With PBEsol, we obtain for the Mn_n cluster (n = 4) adsorbed on a 1T-phase HfS₂ monolayer (adsorbed without reacting with the surface) (remark: the same calculation in r2SCAN+rVV10 missed its lab check; its magnetic state differs between methods; the flat form isn't level) a total energy difference, heaped or upright configuration minus flat-lying configuration of -0.27 eV.
With PBEsol, we obtain for W_5/RuAl(110) (clean surface) (adsorbed without reacting with the surface) (remark: the same calculation in r2SCAN+rVV10 missed its lab check) a total energy difference, heaped or upright configuration minus flat-lying configuration of -0.52 eV.
With RPBE, we obtain for Zn_5 on the Ru(0001) surface with θ_H = 1 ML in fcc hollows (adsorbed without reacting with the surface) (remark: the same calculation in r2SCAN+rVV10 missed its lab check; a larger cell may hold a lower, longer shape) a total energy difference, heaped or upright configuration minus flat-lying configuration of -0.03 eV.
With rev-vdW-DF2, we obtain for Zn_5/InP(110) (clean surface) (adsorbed without reacting with the surface) (remark: the same calculation in r2SCAN+rVV10 missed its lab check; the flat form isn't level) a total energy difference, heaped or upright configuration minus flat-lying configuration of 0.20 eV.
Calculations on a cluster of 5 Bi atoms on adsorbate-free Ge(100) in the p(2×2) buckled-dimer reconstruction (adsorbed without reacting with the surface) with PBEsol (remark: the same calculation in r2SCAN+rVV10 missed its lab check) yield a total energy difference, heaped or upright configuration minus flat-lying configuration of 0.33 eV.
With PBEsol, we obtain for a 6-atom Sn cluster on bare C54-TiSi2(001) (unreacted with the surface) (remark: the same calculation in r2SCAN+rVV10 missed its lab check; the thin slab distorts; the surface is metastable, as it has a lower form) a total energy difference, heaped or upright configuration minus flat-lying configuration of 0.87 eV.
With PBEsol, we obtain for a 4-atom Zn cluster on W(110), with half a layer of O in threefold hollows (2×1) (unreacted with the surface) (remark: the same calculation in r2SCAN+rVV10 missed its lab check; a larger cell may hold a lower, longer shape; the flat form isn't level) a total energy difference, heaped or upright configuration minus flat-lying configuration of 0.34 eV.
With r2SCAN+rVV10, we obtain for monolayer MoS₂ with an adsorbed Zn_4 cluster (adsorbed without reacting with the surface) (remark: this method missed its lab check) a total energy difference, heaped or upright configuration minus flat-lying configuration of -0.09 eV.
With PBEsol, we obtain for Mn_6 on hydroxylated m-HfO₂(1̄11) (2.3 terminal and 2.3 bridging OH groups per nm²) (adsorbed without reacting with the surface) (remark: the same calculation in r2SCAN+rVV10 missed its lab check; rests on an intact structure that is metastable against reacting with the surface; the flat form isn't level) a total energy difference, heaped or upright configuration minus flat-lying configuration of -0.36 eV.
Calculations on a 5-atom Fe cluster on monolayer MoSe2 (unreacted with the surface) with r2SCAN+rVV10 (remark: this method missed its lab check; the flat form isn't level) yield a total energy difference, heaped or upright configuration minus flat-lying configuration of -0.28 eV.